DFT results

Pt2DySi2 (No. 129) by r²SCAN → minimum platinum–silicon bond distance d_min 2.38 Å, minimum dysprosium–silicon bond distance d_min 3.17 Å